Calculated properties

ThTe2 (thorium ditelluride) (Pnma) by r2SCAN+rVV10 -> surface tellurium vacancy formation energy 1.99 eV